Computed values

| crystal | symmetry | method | result |
|---|---|---|---|
| ThCr2Si2-type SrCo2P2(001) surface | - | RPBE | E_ads(N) from RPBE -0.09 eV |
| ZnGeTeO6 | P-31c | the study of doping limits (r2SCAN, against HSE06's band edges) | p-type doping limit above the VBM 1.80 eV; n-type doping limit below the CBM -0.71 eV |